GeRuY (Pnma) by r2SCAN => incompressibility 132 GPa
CuO8S2Zn (P21/c) by r2SCAN => incompressibility 71 GPa